Calculated properties

Calculations on W in place of one Ru atom in the top plane of the Ru(10-11) surface with rev-vdW-DF2 yield a perpendicular height of tungsten measured from the outermost atoms of the clean surface of 0.03 angstrom, a displacement Δr of W from its nominal lattice site of 0.04 angstrom, a shortest W–Ru distance of 2.55 angstrom, a Bader effective charge of W of 0.64 e and a largest shift in a host atom's position of 0.02 angstrom.